First-principles data

Ag2 Au1 In6 (space group I4/mmm) was studied in PBEsol, where its ρ_calc equals 8.66 g/cm3 and its N(EF) equals 0.35 per eV per atom.
Al2 Co1 Na3 O6 (space group C2/m) was studied in r2SCAN, where its ρ_calc equals 4.12 g/cm3, its energy above the convex hull of competing phases equals 18 meV per atom and its cohesion energy equals 5.07 eV atom⁻¹.
In experiments on K1 Li1 O4 S1 (P63), the density is 2.393 g/cm³. Within r2SCAN, K1 Li1 O4 S1 (space group P63) is found to have a ρ_calc of 2.40 g/cm3, an energy above the convex hull of competing phases of -7 meV per atom and a cohesion energy of 4.44 eV atom⁻¹.
TlSnSbSe3 (space group P3m1) was studied in r2SCAN+rVV10, where its ρ_calc equals 6.77 g/cm3, its energy above the convex hull of competing phases equals 18 meV per atom, its cohesion energy equals 3.19 eV atom⁻¹ and its N(EF) equals 0.00 per eV per atom.
As4 In2 Sr3 (space group Pnnm) was studied in r2SCAN, where its ρ_calc equals 5.03 g/cm3, its energy above the convex hull of competing phases equals -17 meV per atom and its cohesion energy equals 3.47 eV atom⁻¹.
Within PBE, B1 Be3 Ir4 (space group Cmmm) is found to have a ρ_calc of 15.59 g/cm3, an energy above the convex hull of competing phases of 40 meV per atom, a cohesion energy of 6.29 eV atom⁻¹ and a N(EF) of 0.52 per eV per atom.
B4 Mn1 W3 (space group Amm2) was studied in r2SCAN, where its ρ_calc equals 13.52 g/cm3, its energy above the convex hull of competing phases equals 12 meV per atom, its cohesion energy equals 6.88 eV atom⁻¹ and its N(EF) equals 0.36 per eV per atom.
Within r2SCAN+U, F6 Ni1 Pd1 Rb2 (space group P4/mmm) is found to have a ρ_calc of 5.08 g/cm3.